Calculated properties

r²SCAN+rVV10 run on AlN(000-1) covered with H, neutral Y atom on Al's site, three-quarter H coverage of the outermost atoms, 1.00 nm² cell (remark: charges from the smooth valence density) finished: Bader charge of the Y atom (in the second atomic layer) = 2.00 e, Bader charge of the Y atom (in the sixth atomic layer) = 1.96 e